When Ti4CuGaC2 (space group P-6m2) is calculated with rMS-RPBEl, the DOS near EF (about ±0.2 eV) is 0.677 states/eV per atom.
When HfTaCN (space group Pmma) (on the lattice of HfZrCN) is calculated with HISS, the DOS near EF (about ±0.2 eV) is 0.161 states/eV per atom.
When ZnZr2N (space group R3m) is calculated with PBEsol, the lowest ω_opt(Γ) (< 0 if imaginary) is 112.8 cm^-1.
We ran AM05 on Mg4TaNbN6 (space group C2) (remark: doubtful) and found that its ⟨ε∞⟩ is 9.019 and its directionally averaged long-wavelength refractive index is 3.003.
When HfZrRh2Sb2 (space group R3m) is calculated with PBEsol+DMFT, the largest paramagnetic-state d-shell local moment at long times is 0.029 Bohr magnetons and the largest instantaneous d-shell moment m_inst is 1.169 Bohr magnetons.
When Bi2PS (space group R-3m) is calculated with HSE06, the volume is 24.6 Å³ per atom.
We ran HISS on Sn6SiGe3 (space group R3m) and found that its volume is 29.0 Å³ per atom.
We ran PBEsol on CsRbTlInO4 (space group P2/m) (remark: without LO-TO splitting) and found that its ω_max(Γ) is 455 cm^-1.
When EuIr2Ge2 (space group I4/mmm) is calculated with PBEsol, the DOS near EF (about ±0.2 eV) is 0.911 states/eV per atom, the spin polarization around the Fermi energy is 63.76 % and the maximum local spin moment is 6.712 Bohr magnetons.
We ran PET-OMAD-S+D3(BJ) (machine-learned potential) on HfZrSe10 (space group Amm2) and found that its volume is 23.4 Å³ per atom.
We ran PBEsol on WPtCd (space group P4/nmm) ((001)-plane biaxial strain: +3%) (remark: without LO-TO splitting) and found that its ω_max(Γ) is 201 cm^-1.
When Ga7P2As3Sb2 (space group R3m) is calculated with HSE06, the volume is 23.8 Å³ per atom.
When K3MgCoBiO6 (space group C2) is calculated with MS1 (remark: doubtful: it includes the strain energy of another functional's geometry), the formation enthalpy is -1.49 eV/atom.
We ran MACE-MPA-0 (machine-learned potential) on CaO2 (space group C2/c) and found that its volume is 12.9 Å³ per atom.
We ran HSE06 on GaAl5P5As (space group Cm) (pressurized to 3 GPa) and found that its calculated electronic band gap is 2.11 eV.
When NbW3 (space group Immm) is calculated with r2SCAN, the lattice constant a is 3.193 Å, the cell parameter along the b axis is 4.521 Å, the c is 9.053 Å, the crystallographic density Dx is 16.38 g/cm^3, the mean distance to the closest neighbouring atom is 2.754 Å and the minimum first-shell coordination distance d_min of W is 2.750 Å.